Formula & System & Functional & Remark & NQCC C_Q for ¹⁷O [MHz] \\
\hline
a-In–Ga–Zn–O with cation ratio In:Ga:Zn = 10:1:1 & O atom (bonded to 3 In; 2.98 Å from the defect) at an O vacancy holding two H (charge +2; as one H on metal and a hydroxyl; the missing O was bonded to 3 In and 1 Ga; nearest metals Ga at 1.8 Å, In at 2.2 Å, In at 2.5 Å, In at 2.8 Å and In at 3.6 Å) & HSE06 on r2SCAN geometries & such values missed their lab check; a learned potential made the glass; includes a lasting rearrangement of the glass & 4.05 \\
non-crystalline Ga-Zn oxide of metal composition Ga:Zn = 1:5 & O atom (bonded to 4 Zn; 3.70 Å from the defect) at an O vacancy holding two H (charge +2; as one H on metal and a hydroxyl; the missing O was bonded to 2 Ga and 1 Zn; nearest metals Ga at 1.7 Å, Zn at 2.0 Å, Ga at 2.9 Å, Zn at 3.0 Å and Ga at 3.3 Å) & LAK on r2SCAN geometries & such values missed their lab check; a learned potential made the glass; the sign means little, as η is near 1 & -3.44 \\
non-crystalline Ga-Zn oxide of metal composition Ga:Zn = 1:1 & O atom (bonded to 1 Ga and 2 Zn; to 2 Ga and 2 Zn without the defect; 2.97 Å from the defect) at an O vacancy (charge 0; the missing O was bonded to 2 Ga and 1 Zn; nearest metals Zn at 1.5 Å, Ga at 1.6 Å, Ga at 2.5 Å, Zn at 3.0 Å and Ga at 3.3 Å) & HSE06 on r2SCAN geometries & such values missed their lab check; a learned potential made the glass & -3.14 \\
amorphous In-Ga-Zn oxide (In:Ga:Zn = 1:3:6) & O atom (bonded to 4 Zn; 3.57 Å from the defect) at an O vacancy (charge 0; the missing O was bonded to 1 Ga and 3 Zn; nearest metals Zn at 1.5 Å, Ga at 1.6 Å, Zn at 2.0 Å, Zn at 2.7 Å and Zn at 3.5 Å) & LAK on r2SCAN geometries & such values missed their lab check; a learned potential made the glass & -1.83 \\